First-principles data

Task: estimate the r2SCAN result for an In atom (bonded to 5 O at 2.06 to 2.18 Å) in In-Ga-Zn oxide (amorphous, 2:2:1 metal atomic ratio) (quenched structure 1, no defects) (remark: such values missed their lab check, which had only other elements; a learned potential made the glass).
Answer: quadrupole coupling constant C_Q of ¹¹⁵In 161 MHz and EFG asymmetry parameter η 0.33

Task: estimate the LAK on r2SCAN geometries result for an In atom (bonded to 6 O; 2.44 Å from the defect) at interstitial H (charge -1; as a hydroxyl; nearest metals In at 2.4 Å, In at 2.5 Å, Ga at 2.9 Å, Ga at 2.9 Å and In at 3.1 Å) in amorphous In-Ga-Zn oxide (In:Ga:Zn = 4:2:3) (remark: such values missed their lab check, which had only other elements; a learned potential made the glass; it may ionize in a larger cell; metals trap two of the electrons, and in HSE06 such forms are almost never as stable as charge +1; includes a lasting rearrangement of the glass).
Answer: quadrupole coupling constant C_Q of ¹¹⁵In 258 MHz

Task: estimate the LAK on r2SCAN geometries result for an In atom (bonded to 6 O at 2.14 to 2.27 Å) (the lower in coupling of 2 such) in a-In-Zn-O (cation ratio In:Zn = 1:2) (quenched structure 2, no defects) (remark: such values missed their lab check, which had only other elements; a learned potential made the glass).
Answer: quadrupole coupling constant C_Q of ¹¹⁵In -145 MHz

Q: What does r2SCAN with semicore states give for an In atom (bonded to 6 O at 2.03 to 2.33 Å) in In-Ga-Zn oxide (amorphous, 1:1:4 metal atomic ratio) (quenched structure 3, no defects) (remark: such values missed their lab check, which had only other elements; a learned potential made the glass)?
A: The quadrupole coupling constant C_Q of ¹¹⁵In is -315 MHz.

Q: What does r2SCAN give for an In atom (bonded to 4 O; 2.66 Å from the defect) at an O vacancy holding two H (charge +2; as one H on metal and a hydroxyl; the missing O was bonded to 1 In and 3 Zn; nearest metals Zn at 1.9 Å, In at 1.9 Å, Zn at 2.0 Å, Zn at 3.1 Å and Zn at 3.2 Å) in low-density a-InGaZnO₄ (ρ = 4.75 g/cm³) (remark: such values missed their lab check, which had only other elements; a learned potential made the glass)?
A: The quadrupole coupling constant C_Q of ¹¹⁵In is -230 MHz and the EFG asymmetry parameter η is 0.72.

Task: estimate the r2SCAN with semicore states result for an In atom (bonded to 6 O at 2.07 to 2.44 Å) in In-Ga-Zn oxide (amorphous, 2:1:2 metal atomic ratio) (quenched structure 1, no defects) (remark: such values missed their lab check, which had only other elements; a learned potential made the glass).
Answer: quadrupole coupling constant C_Q of ¹¹⁵In -247 MHz

Q: What does r2SCAN give for an In atom (with a share of the trapped electrons; neighbours O at 2.15, 2.19, 2.20, 2.20 and 2.50 Å; nearest metal In at 2.78 Å; 3.6 Å from the defect) at interstitial H (charge -1; as a hydroxyl; nearest metals Ga at 2.5 Å, In at 2.7 Å, Ga at 2.8 Å, In at 3.1 Å and Ga at 3.3 Å) in a-In-Ga-O (cation ratio In:Ga = 1:1) (remark: such values missed their lab check, which had only other elements; a learned potential made the glass; it may ionize in a larger cell; metals trap two of the electrons, and in HSE06 such forms are almost never as stable as charge +1; includes a lasting rearrangement of the glass)?
A: The quadrupole coupling constant C_Q of ¹¹⁵In is 221 MHz and the EFG asymmetry parameter η is 0.74.

Task: estimate the HSE06 on r2SCAN geometries result for an In atom (bonded to 6 O at 2.06 to 2.57 Å) in non-crystalline In₂O₃ (quenched structure 3, no defects) (remark: such values missed their lab check, which had only other elements; a learned potential made the glass).
Answer: quadrupole coupling constant C_Q of ¹¹⁵In -297 MHz